Calculations on Rh<sub>2</sub>PdCoO<sub>6</sub> (No. 65) with r2SCAN+U yield a Co atomic magnetic moment μ(Co) of 2.58 Bohr magnetons, a Pd atomic magnetic moment μ(Pd) of -0.03 Bohr magnetons and a Rh atomic magnetic moment μ(Rh) of -0.37 Bohr magnetons. With DFT-r2SCAN, we obtain for Y<sub>4</sub>BS<sub>3</sub> (No. 65) an atomic volume of 21.0 Å^3/atom. With DFT-r2SCAN, we obtain for AuSrF<sub>6</sub> (No. 12) an energy offset ΔE to the next same-spin valence band of 1.35 eV. With DFT-r2SCAN, we obtain for Cu<sub>2</sub>Sc<sub>2</sub>Sb (No. 127) an avg. Bader vol. (Sc) of 11.8 Å^3, an avg. Bader vol. (Cu) of 19.0 Å^3 and an avg. Bader vol. (Sb) of 28.9 Å^3. With r2SCAN+rVV10 shifted to the HSE06 gap, we obtain for Si<sub>2</sub>H<sub>6</sub>S (No. 60) a n(0) of 1.77, a high-frequency dielectric constant ε<sub>∞</sub> of 3.12, a refractive index at 589 nm of 1.80, a static electronic birefringence of 0.050, a double refraction for 589 nm light of 0.055 and a V-number of 32. With DFT-r2SCAN, we obtain for Nb2Ni3Si (P63/mmc) a reflectance at 450 nm of 57 %, a reflectance at 550 nm of 55 %, a reflectance at 633 nm of 59 % and a reflectance at 650 nm of 58 %. Calculations on GaCuRhSc (No. 216) with DFT-r2SCAN yield an imaginary part of the dielectric constant due to interband transitions at 0.5 eV of 65, an imaginary part of the dielectric constant due to interband transitions at 0.75 eV of 51, an imaginary part of the dielectric constant due to interband transitions at 1 eV of 14, an imaginary part of the dielectric constant due to interband transitions at 1.25 eV of 6.5, an imaginary part of the dielectric constant due to interband transitions at 1.5 eV of 16 and an imaginary part of the dielectric constant due to interband transitions at 2 eV of 11. With r2SCAN+SOC, we obtain for ZnGe2Cl6 (C2/c) a spin splitting of the valence band of 0.00 meV, a valence-band spin-splitting coefficient α of 0.00 eV Å, a CB spin splitting of 0.00 meV and a linear spin-splitting coefficient of the conduction band of 0.00 eV Å. Calculations on Pt<sub>2</sub>Y<sub>3</sub>Ge<sub>4</sub> (No. 12) with DFT-r2SCAN yield a bulk modulus of 104 GPa. Calculations on GaCo<sub>2</sub>La<sub>5</sub> (No. 140) with DFT-r2SCAN yield a d ln M/d ln V of 2.48 and a B of 41.9 GPa. With DFT-r2SCAN, we obtain for Sr2Ag2Sn3 (Cmcm) a Re ε<sub>r</sub> at 633 nm wavelength of 10 and an ε″(633 nm) of 21. Calculations on Nb<sub>6</sub>Sr<sub>7</sub>O<sub>21</sub> (No. 148) with DFT-r2SCAN yield a Drude plasma energy ħΩ_p of 1.84 eV, a v<sub>F</sub>,rms of 3.86 ×10⁵ m/s, a figure of merit ρ<sub>0λ</sub> of 56.4 ×10⁻¹⁶ Ω m², a plasma frequency along the direction where it is lowest of 0.05 eV, a maximum plasma frequency of 2.25 eV and a best-axis ρλ of 37.6 ×10⁻¹⁶ Ω m².